Simulation summary

## CdZn6O7 in Imm2
DFT-HSE06 results
calculated width of the largest electronic gap close to EF: 2.048 eV
calculated highest occupied to lowest unoccupied eigenvalue gap: 2.048 eV

## Cd8S7Se in Pmm2, neutral Cd vacancy (site 1 of 6), 32-atom cell
DFT-PBEsol results
calculated width of the largest electronic gap close to EF: 1.030 eV
calculated highest occupied to lowest unoccupied eigenvalue gap: 0.000 eV

## Al6Ge5 in R-3c, Cr substituting for Al, 1 in 24
PBE0 results
remark: doubtful
calculated width of the largest electronic gap close to EF: 0.750 eV
calculated highest occupied to lowest unoccupied eigenvalue gap: 0.750 eV

## zinc-blende MgSe in F-43m
HISS results
calculated width of the largest electronic gap close to EF: 4.131 eV
calculated highest occupied to lowest unoccupied eigenvalue gap: 4.131 eV
experiment: band gap = 4.05 eV (zinc blende, 300 K)

## stibnite diantimony trisulfide in Pnma
HSE06+D3 results
calculated width of the largest electronic gap close to EF: 1.845 eV
calculated highest occupied to lowest unoccupied eigenvalue gap: 1.845 eV
experiment: band gap = 1.62 eV

## Cd2HgZn3Se6 in P3m1, neutral O at an interstitial site (O_i), supercell size: 36 atoms
RS-DDH results
calculated width of the largest electronic gap close to EF: 1.171 eV
calculated highest occupied to lowest unoccupied eigenvalue gap: 1.171 eV

## Mg2CdSe2Te in Cm, Tl substituting for Cd (Tl_Cd), site fraction 1/6
DFT-HSE06 results
calculated width of the largest electronic gap close to EF: 1.430 eV
calculated highest occupied to lowest unoccupied eigenvalue gap: 0.000 eV

## tetragonal SiS2 in I-42d, Pd substituting for Si, 1 in 8
DFT-HSE06 results
calculated width of the largest electronic gap close to EF: 2.137 eV
calculated highest occupied to lowest unoccupied eigenvalue gap: 0.993 eV
total spin moment per cell: 2 Bohr magnetons
largest single-site spin moment (m_max): 0.528 Bohr magnetons

## stannite Cu2HgGeS4 in I-42m
PBE0 results
calculated width of the largest electronic gap close to EF: 1.846 eV
calculated highest occupied to lowest unoccupied eigenvalue gap: 1.846 eV
experiment: Cu2HgGeS4 (high-temperature orthorhombic, Pmn21): band gap = 1.6 eV

## magnesium aluminium oxide in Cmcm, Na substituting for Al (Na_Al), 12.5% Na doping
MS1 results
calculated width of the largest electronic gap close to EF: 4.830 eV
calculated highest occupied to lowest unoccupied eigenvalue gap: 0.503 eV

## zinc monoxide in P3m1, Ag substituting for Zn (Ag_Zn) (site 6 of 6), 5.56% Ag doping
DFT-HSE06 results
calculated width of the largest electronic gap close to EF: 1.382 eV
calculated highest occupied to lowest unoccupied eigenvalue gap: 0.203 eV
total spin moment per cell: 1 Bohr magnetons
largest single-site spin moment (m_max): 0.383 Bohr magnetons
experiment: undoped ZnO (P63mc): band gap = 3.44 eV (0 K)

## NaHf2N3 in P-3m1, Ag substituting for Na (Ag_Na), site fraction 1/4
HSE12s+SOC results
calculated width of the largest electronic gap close to EF: 2.791 eV
calculated highest occupied to lowest unoccupied eigenvalue gap: 2.791 eV